DFT results

Within PBEsol, TiSi4C5 (R3m) (+2% biaxial strain in the (0001) plane) is found to have a CBM effective mass of 0.87 m_0.

ZrSi$_{2}$O$_{6}$ (C222, No. 21) ((100)-plane biaxial strain: -3%) was studied in LDA, where its CBM effective mass equals 0.57 m_0.

α-MgSO$_{4}$ (uniaxial [010] strain of -2.25%, laterally clamped) was studied in LDA, where its CBM effective mass equals 0.50 m_0.

2H-CuGaO2 (P63/mmc) (+2% biaxial strain in the (0001) plane) was studied in r²SCAN+D3(BJ), where its CBM effective mass equals 0.49 m_0.

TiSn2S6 (P-3m1) was studied in PBE+D3(BJ), where its CBM effective mass equals 0.98 m_0.

Within r²SCAN+SOC, CaTiO3 (P4mm) (on the lattice of PbTiO3) (remark: doubtful) is found to have a CBM effective mass of 0.85 m_0.

Within PBE, MgCdZn2O4 (Pm) (+2% biaxial strain in the (100) plane) is found to have a CBM effective mass of 0.16 m_0.

Within PBEsol, CdAl$_{2}$O$_{4}$ (Fd$\bar{3}$m, No. 227) (in the ZnAl$_{2}$O$_{4}$ lattice) is found to have a CBM effective mass of 0.35 m_0.

ordered Sn$_{0.75}$Si$_{0.25}$O$_{2}$ (R$\bar{3}$, No. 148) was studied in r2SCAN, where its CBM effective mass equals 0.19 m_0.

Within LDA, Al$_{8}$AsPSb$_{6}$ (Amm2, No. 38) (shear strain of +1.8% between the [001] and [100] directions) is found to have a CBM effective mass of 0.16 m_0.

ordered Mg$_{0.5}$Zn$_{0.5}$Cl$_{2}$ (P$\bar{4}$m2, No. 115) was studied in LDA, where its CBM effective mass equals 0.41 m_0.

Ag$_{2}$TaNbO$_{6}$ (R3, No. 146) was studied in r2SCAN (remark: doubtful), where its CBM effective mass equals 1.43 m_0.

Within SCAN, ordered Si$_{0.5}$Ge$_{2.5}$N$_{4}$ (Pm, No. 6) ((001)-plane biaxial strain: +1.5%) is found to have a CBM effective mass of 0.28 m_0.

Within optB86b-vdW, Au2PbS3 (Cc) (+1% uniaxial strain along [010]) is found to have a CBM effective mass of 0.35 m_0.

GeBi$_{2}$Sb$_{2}$Te$_{7}$ (P3m1, No. 156) was studied in r2SCAN (remark: doubtful: the result may have an error that comes from the set-up or the analysis), where its CBM effective mass equals 0.11 m_0.

Within PBEsol, willemite-II Si$_{3}$N$_{4}$ (I$\bar{4}$3d, No. 220) ((111)-plane biaxial strain: +1.2%) is found to have a CBM effective mass of 0.72 m_0. Measurements on Si3N4 (amorphous) find an electron mass of 0.5 m_e (film, approximate value).

ordered Ge$_{0.25}$Si$_{0.75}$O$_{2}$ (Cmmm, No. 65) ((001)-plane biaxial strain: +0.8%) was studied in GLLB-SC, where its CBM effective mass equals 0.47 m_0.

ordered Sn$_{0.25}$Si$_{0.75}$O$_{2}$ (C2, No. 5) was studied in RPBE, where its CBM effective mass equals 0.81 m_0.

Within PBE, LiBaB$_{3}$S$_{6}$ (Cc, No. 9) is found to have a CBM effective mass of 1.58 m_0.

Within PBEsol, KCO$_{2}$ (Pbam, No. 55) (shear strain of +3% between the [010] and [001] directions) is found to have a CBM effective mass of 1.43 m_0.

Within PBEsol, ScBi$_{2}$AlO$_{6}$ (R3, No. 146) is found to have a CBM effective mass of 1.11 m_0.

Within PBE, MgHgZn2Te4 (P-4m2) (-1.5% uniaxial strain along [100]) is found to have a CBM effective mass of 0.07 m_0.

Within GLLB-SC, AsNbO$_{4}$ (Pna2$_{1}$, No. 33) (under uniaxial strain of +1.6% in the [001] direction) is found to have a CBM effective mass of 2.37 m_0.

Pb$_{2}$TiSnO$_{6}$ (Pmm2, No. 25) was studied in PBE, where its CBM effective mass equals 0.61 m_0.

Within PBEsol, ScIn$_{3}$O$_{6}$ (R3, No. 146) is found to have a CBM effective mass of 0.27 m_0.

Within r2SCAN, ScLuO$_{3}$ (R3, No. 146) is found to have a CBM effective mass of 3.87 m_0.

GaAlP2 (P3m1) (+1.6% uniaxial strain along [0001]) was studied in BLYP, where its CBM effective mass equals 0.12 m_0.

gamma-HMnO$_{2}$ (P2$_{1}$/c, No. 14) was studied in PBE+U, where its CBM effective mass equals 1.61 m_0.

Within PBEsol, Y$_{2}$ScAlO$_{6}$ (P$\bar{6}$m2, No. 187) (pressure: 6 GPa) is found to have a CBM effective mass of 0.85 m_0.

Zn6SeTe5 (P3m1) (-1% uniaxial strain along [1-100]) was studied in vdW-DF-cx, where its CBM effective mass equals 0.12 m_0.

Within GLLB-SC, In$_{2}$GaAlN$_{4}$ (P3m1, No. 156) (under uniaxial strain of +2.4% in the [0001] direction) is found to have a CBM effective mass of 0.12 m_0.

CaPbCrNbO$_{6}$ (F$\bar{4}$3m, No. 216) was studied in r2SCAN, where its CBM effective mass equals 0.64 m_0.